{"formula": "arsenopyrite-type RuSbTe", "sg": "P2₁/c, No. 14", "xc": "GW (G₀W₀@r2SCAN)", "calculated direct gap Eg^dir [eV]": 1.07, "Z(VBM)": 0.75, "quasi-particle pole strength at the conduction band bottom": 0.74, "calculated band-gap energy (incl. SOC) [eV]": 0.91, "calculated lowest direct bandgap including spin-orbit interaction [eV]": 1.07, "expt.": "band gap = 0.5 eV, band gap = 0.5 eV (thermal gap, from data above 500 K, resistivity vs temperature)"}
{"formula": "tetragonal LiInSnSe₄", "sg": "I4̄, No. 82", "xc": "HSE06", "calculated direct gap Eg^dir [eV]": 2.30, "calculated band-gap energy (incl. SOC) [eV]": 2.19, "calculated lowest direct bandgap including spin-orbit interaction [eV]": 2.19}
{"formula": "tetragonal Rb₂ThBr₂Cl₄", "sg": "I4/mmm, No. 139", "xc": "HSE06", "calculated direct gap Eg^dir [eV]": 5.77, "calculated band-gap energy (incl. SOC) [eV]": 5.60, "calculated lowest direct bandgap including spin-orbit interaction [eV]": 5.60}
{"formula": "rhombohedral LiAgPd₂F₆", "sg": "R3, No. 146", "xc": "HSE06", "calculated direct gap Eg^dir [eV]": 3.74}
{"formula": "Li2CuHgF6", "sg": "P21/c", "xc": "r2SCAN", "calculated direct gap Eg^dir [eV]": 1.79, "calculated band-gap energy (incl. SOC) [eV]": 1.77}
{"formula": "monoclinic CsK₂YbCr₂O₈", "sg": "Cm, No. 8", "xc": "HSE06", "calculated direct gap Eg^dir [eV]": 2.28}
{"formula": "orthorhombic LiCa₇Ge₃H₃", "sg": "Pnma, No. 62", "xc": "HSE06", "calculated direct gap Eg^dir [eV]": 1.24, "calculated band-gap energy (incl. SOC) [eV]": 1.23}
{"formula": "monoclinic C₁₆H₁₆N₂O₄Zn", "sg": "P2/c, No. 13", "xc": "r2SCAN+rVV10", "calculated direct gap Eg^dir [eV]": 2.54}
{"formula": "Sr3LaTa3O12", "sg": "R3m", "xc": "HSE06", "calculated direct gap Eg^dir [eV]": 4.79, "calculated band-gap energy (incl. SOC) [eV]": 4.68, "calculated lowest direct bandgap including spin-orbit interaction [eV]": 4.68}
{"formula": "orthorhombic NaCa₂Br₅", "sg": "Cmcm, No. 63", "xc": "HSE06", "calculated direct gap Eg^dir [eV]": 5.53, "calculated band-gap energy (incl. SOC) [eV]": 5.47}
{"formula": "Ag2MgSiS4", "sg": "I-4", "xc": "GW (G₀W₀@r2SCAN)", "calculated direct gap Eg^dir [eV]": 3.44, "Z(VBM)": 0.77, "quasi-particle pole strength at the conduction band bottom": 0.81, "calculated band-gap energy (incl. SOC) [eV]": 3.20, "calculated lowest direct bandgap including spin-orbit interaction [eV]": 3.43}
{"formula": "Sb2O2Se", "sg": "I4/mmm", "xc": "HSE06", "calculated direct gap Eg^dir [eV]": 1.55, "calculated band-gap energy (incl. SOC) [eV]": 0.53, "calculated lowest direct bandgap including spin-orbit interaction [eV]": 1.50}
{"formula": "monoclinic Cs₅Re₃S₇", "sg": "Cm, No. 8", "xc": "r2SCAN+rVV10", "calculated direct gap Eg^dir [eV]": 1.86, "calculated band-gap energy (incl. SOC) [eV]": 1.77}
{"formula": "orthorhombic CsNiUSe₃", "sg": "Cmcm, No. 63", "xc": "HSE06", "calculated direct gap Eg^dir [eV]": 1.64}
{"formula": "monoclinic Ca₂InIrO₆", "sg": "P2₁/c, No. 14", "xc": "HSE06", "calculated direct gap Eg^dir [eV]": 1.42}
{"formula": "triclinic Zn₂Mn(PO₄)₂", "sg": "P1̄, No. 2", "xc": "HSE06", "calculated direct gap Eg^dir [eV]": 4.43}
{"formula": "PaCl4", "sg": "I41/amd", "xc": "HSE06", "calculated direct gap Eg^dir [eV]": 3.06}
{"formula": "triclinic C₁₆H₃₂Co₃N₆O₁₆S₂", "sg": "P1̄, No. 2", "xc": "HSE06", "calculated direct gap Eg^dir [eV]": 3.93}
{"formula": "Ba2Co2AlF11", "sg": "P32", "xc": "HSE06", "calculated direct gap Eg^dir [eV]": 4.98}
{"formula": "Rb2AgGdCl6", "sg": "Fm-3m", "xc": "HSE06", "calculated direct gap Eg^dir [eV]": 5.29}
{"formula": "KLiSnF4", "sg": "P21/m", "xc": "HSE06", "calculated direct gap Eg^dir [eV]": 4.22, "calculated band-gap energy (incl. SOC) [eV]": 3.92, "calculated lowest direct bandgap including spin-orbit interaction [eV]": 4.21}
{"formula": "BaThV2O8", "sg": "P-3m1", "xc": "HSE06", "calculated direct gap Eg^dir [eV]": 5.16, "calculated band-gap energy (incl. SOC) [eV]": 5.14, "calculated lowest direct bandgap including spin-orbit interaction [eV]": 5.14}
{"formula": "Na3HfV2S6", "sg": "C2/m", "xc": "HSE06", "calculated direct gap Eg^dir [eV]": 1.11}
{"formula": "rhombohedral Lu₂NiGeO₆", "sg": "R3̄, No. 148", "xc": "HSE06", "calculated direct gap Eg^dir [eV]": 5.25}
{"formula": "C12H18MoN6O3", "sg": "R-3", "xc": "HSE06", "calculated direct gap Eg^dir [eV]": 4.95, "calculated band-gap energy (incl. SOC) [eV]": 4.90}
{"formula": "trigonal Rb₃CaMn₂F₉", "sg": "P3̄m1, No. 164", "xc": "HSE06", "calculated direct gap Eg^dir [eV]": 5.51}
{"formula": "CsAg3Br6", "sg": "P1", "xc": "HSE06", "calculated direct gap Eg^dir [eV]": 0.23, "calculated band-gap energy (incl. SOC) [eV]": 0.00}
{"formula": "tetragonal AgCuHgSnTe₄", "sg": "I4̄, No. 82", "xc": "HSE06", "calculated direct gap Eg^dir [eV]": 0.29, "calculated band-gap energy (incl. SOC) [eV]": 0.00}
{"formula": "monoclinic Tl₄Sb₂O₅", "sg": "Cm, No. 8", "xc": "r2SCAN", "calculated direct gap Eg^dir [eV]": 2.43, "calculated band-gap energy (incl. SOC) [eV]": 1.90}
{"formula": "rhombohedral SrSe (strontium monoselenide)", "sg": "R3m, No. 160", "xc": "HSE06", "calculated direct gap Eg^dir [eV]": 3.53, "calculated band-gap energy (incl. SOC) [eV]": 3.12, "expt.": "SrSe (NaCl structure, Fm-3m): band gap = 3.81 eV (2 K, indirect, X-Gamma); SrSe (NaCl type, Fm-3m): smallest direct gap = 4.47 eV (single crystal, 2 K, direct gap at X point)"}
{"formula": "cubic AgCu₃Ta₄O₁₂", "sg": "Im3̄, No. 204", "xc": "HSE06", "calculated direct gap Eg^dir [eV]": 1.24, "calculated band-gap energy (incl. SOC) [eV]": 1.22, "calculated lowest direct bandgap including spin-orbit interaction [eV]": 1.22}
{"formula": "monoclinic LiPuI₃", "sg": "P2₁/m, No. 11", "xc": "HSE06", "calculated direct gap Eg^dir [eV]": 0.47}